We ran r²SCAN+D3(BJ) on Hf4ZrTiS2Se10 in P1 and found that its volume is 24.2 Å³ per atom.